First-principles data

Calculations on a surface Ga atom (bonded to 3 As, and to O of the adsorbate; 0.6 Å below the adsorbate-free surface's top heavy atom) beside intact adsorbed RuO4 on bare In0.5Ga0.5As(110) (coverage 0.69 per nm²) with PBEsol ΔSCF on r2SCAN+rVV10 geometries (remark: its lab check passed, but had no case like this; the alloy is an ordered stand-in; a bond of the surface opens) yield a Ga 2p3/2 binding energy shift relative to the substrate peak of -0.12 eV.

With r2SCAN ΔSCF on r2SCAN+rVV10 geometries, we obtain for a surface Ga atom (bonded to 5 O; 1.7 Å below the adsorbate-free surface's top heavy atom) beside intact adsorbed HfCl4 on bare (010) β-Ga2O3 (adsorbed at an areal density of 0.73/nm²) (remark: its lab check passed, but had no case like this; the surface is metastable, as it has a lower form; at best metastable, as a reacted form is lower; a bond of the surface opens) a Ga 2p3/2 binding energy shift relative to the substrate peak of 0.40 eV, a Ga 2p3/2 CLS in the initial-state approximation, relative to the substrate peak of 0.45 eV and a Ga 2p3/2 XPS shift due to final-state effects, measured from the substrate's own peak of -0.05 eV.

Calculations on a surface Ga atom (bonded to 3 N, and to Cl of the adsorbate; 0.1 Å below the adsorbate-free surface's top heavy atom) beside reacted AlCl3 (split into AlCl2 (on Ga and N) and Cl (on Ga)) on clean (10-10)-oriented GaN surface (adsorbed at an areal density of 1.01/nm²) with HSE06 ΔSCF on r2SCAN+rVV10 geometries (remark: its lab check passed, but had no case like this; other products may be lower) yield a Ga 2p3/2 binding energy shift relative to the substrate peak of 1.08 eV.

Calculations on a Ga atom (in C2H6Ga; bonded to 2 C, and to O of the surface) of reacted GaMe3 (split into C2H6Ga (on O) and C2H6 (with CH3 from the slab, with no bond to the surface)) on α-cristobalite SiO2(101) surface with 4.9 OCH3 groups per nm² (adsorbed at an areal density of 0.61/nm²) with PBEsol ΔSCF on r2SCAN+rVV10 geometries (remark: not checked against measurements; other products may be lower) yield a Ga 2p3/2 core-level shift with respect to Ga bound to 3 C in gaseous Ga(CH3)3 of -1.30 eV.

With PBEsol ΔSCF on r2SCAN+rVV10 geometries, we obtain for a Ga atom (in C2H6Ga; bonded to 2 C, and to 3 Co of the surface) of the adsorbed product of the step GaMe3 → GaMe2* + Me* on bare Co(0001) (coverage 1.19 per nm²) (remark: not checked against measurements; the product may have lower forms) a work-function-corrected Ga 2p3/2 core-level shift relative to Ga bonded to 3 C in gaseous GaMe3 (adsorbate-free surface Φ added) of -1.88 eV.

Calculations on a surface Ga atom (bonded to 4 O, and to O of the adsorbate; 1.1 Å below the adsorbate-free surface's top heavy atom) beside the adsorbed product of the step O-TiCl3* + H2O → O-TiCl2(OH)* + HCl (earlier: TiCl4 binds at O-H and loses Cl as HCl) on amorphous InGaZnO4 with 6.9 OH per nm² (coverage 0.86 per nm²) with PBEsol ΔSCF on r2SCAN+rVV10 geometries (remark: its lab check passed, but had no case like this; one small patch, and a learned potential made the glass; the surface is metastable, as it has a lower form; the product may have lower forms) yield a Ga 2p3/2 binding energy shift relative to the substrate peak of 0.40 eV.